Calculated properties

Calculations on a free-standing 2D crystal of monoclinic W2Se3S [Cm] (number of layers: 2) with DFT (LDA) yield a calculated band gap E_g of 1.20 eV.

Calculations on In2Ga2PSb3 [C2] with PET-MAD-S 1.6+D3(BJ) (machine-learned potential) yield a heat of formation of -0.23 eV atom⁻¹.

With PBE+D3(BJ), we obtain for the (100) surface of In2AlSb3 [I-4m2] (9.1 Å film) an EA of 3.70 eV.

With DFT-PBEsol, we obtain for the tetragonal W2B(101) surface [I4/mcm] (d_slab = 9.0 Å) a γ_surf of 3.68 J/m^2.

With PBE0, we obtain for N replacing O (N(O)) (next to 3 Ca and 3 Sr) in trigonal Sr2CaO3 [P-3m1] (-2.4% (0001) biaxial strain ({111} of the parent cubic lattice), 8.33% N-doped) a calculated largest gap near E_F of 2.848 eV, a calculated HOMO-LUMO gap of 0.000 eV, a net spin magnetic moment per cell of 1 μ_B and a maximum atom-resolved spin moment of 0.602 μ_B.

With DFT-PBEsol, we obtain for Ti3Co3Ge2Si [P-62m] an electronic density of states near the Fermi level (within about 0.4 eV) of 0.775 states/eV per atom, a spin polarisation near the Fermi level of 0.96 % and a maximum atom-resolved spin moment of 0.049 μ_B.

Calculations on As replacing O (As(O)) (site 1 of 2) in hexagonal GeHfO4 [P63mc] (site fraction 1/24) with DFT-HSE06 yield a calculated HOMO-LUMO gap of 2.452 eV, a net spin magnetic moment per cell of 1 μ_B and a maximum atom-resolved spin moment of 0.393 μ_B.

Calculations on orthorhombic Hf2ZrC3 [Immm] with PET-MAD-S 1.6 (machine-learned potential) yield a mean atomic volume of 12.7 Å³/atom.